First-principles data

cyclo[CCCH2CH2CCCH2CH] adsorbed on Ir(100) / r2SCAN+rVV10//rev-vdW-DF2 (remark: the same calculation in rev-vdW-DF2 missed its lab check) / formation energy (reference species: CH4(g), H2(g)) 7.09 eV
incoming H atom adsorbed on Ru(10-15) with 5.9 CO per nm² already on the surface, surface cell area 1.69 nm² / RPBE//rev-vdW-DF2 (remark: the same calculation in rev-vdW-DF2 missed its lab check on clean surfaces) / formation energy relative to H2(g) -0.42 eV